First-principles data

With r2SCAN+rVV10//rev-vdW-DF2, we obtain for the reaction Ru(C6H6)(chd)* → Ru(cyclo[CH2CHCHCHCHCH])(C6H6)* + H* on Ru(0001) precovered with 7.5 H per nm² (1.59 nm² cell, chd: 1,3-cyclohexadiene) (remark: the same calculation in rev-vdW-DF2 missed its lab check on clean surfaces' barriers) an energy barrier for the surface reaction from the adsorbed initial state of 1.36 eV and a difference in gas-referenced transition-state energy between the covered and clean surfaces (covered − clean) of 0.17 eV.
With RPBE//rev-vdW-DF2, we obtain for SiHBr3* → SiBr3* + H* on Mo(110) (remark: it probably has a faster way to split; the saddle is mainly another motion than the bond's breaking; further bonds break past the saddle; the reactant is unbound in this method, so this means little; the top lies below the separated reactants or products) an energy barrier for the surface reaction from the adsorbed initial state of -0.17 eV.